DFT results

Crystal & Symmetry & System & Method & Remark & Result \\
\hline
tetragonal MgLi4P2 & #136 & - & DFT-r2SCAN & - & calculated smallest valence-to-conduction band gap at the same k-point 0.609 eV \\
orthorhombic Ir3Co4 & #71 & - & SevenNet-0 (machine-learned potential) & - & Hill shear modulus 64.81 GPa; modulus of elasticity (Hill average) 179.7 GPa; polycrystalline Poisson's ratio ν (Hill average) 0.387; polycrystalline longitudinal sound velocity 4.756 km/s; polycrystalline transverse sound velocity 2.045 km/s; θ_D from elastic constants 296.9 K \\
monoclinic CuAg5Sn2 & #6 & -0.5% uniaxial strain along [001] & DFT-PBEsol & - & V/N 17.5 A^3/atom \\
HfZrCr4 & P-3m1 & - & DFT-PBEsol & without LO-TO splitting & ω_max(Γ) 341 cm-1 \\
NbVN2 & Pmm2 & +1.5% uniaxial strain along [010], other dimensions held & DFT-r2SCAN & - & density of electronic states g(E) within roughly 0.2 eV on either side of the Fermi level 0.110 states/eV per atom; E_strain 3.908 meV/atom; stress along the uniaxial loading direction (positive for tension) 8.836 GPa \\
rhombohedral Mg4Sn3Se5Te2 & #160 & - & MS-PBEl & doubtful: it includes the strain energy of another functional's geometry & ΔH_f -0.75 eV/atom \\
LaAg4Al2 & I4/mmm & - & MACE-MPA-0 (machine-learned potential) & - & ΔH_f -0.26 eV/atom \\
tetragonal YMn2C2 & #139 & - & DFT-PBEsol & - & calculated energy band gap 0.00 eV \\